Computed values

According to DD-PBE0 on HSE06 geometries, Zr on Al's site next to Zr on Al's site in alpha-Al2O3 (R-3c) (charge -1, spin 1/2, about Ci symmetry) has an integrated spin density summed over all Al sites of 0.03 electrons, an integrated spin density summed over all O sites of 0.30 electrons and an integrated spin density summed over all Zr sites of 0.67 electrons. According to r²SCAN on HSE06 geometries, a complex of a Ti dopant on an Al site and a Zn dopant on an Al site in wurtzite aluminium nitride (P6₃mc) (Q = +1, S = 1/2, point group ~Cs) has an integrated spin density summed over all Al sites of 0.00 electrons, an integrated spin density summed over all N sites of 0.94 electrons, an integrated spin density summed over all Ti sites of 0.00 electrons and an integrated spin density summed over all Zn sites of 0.06 electrons.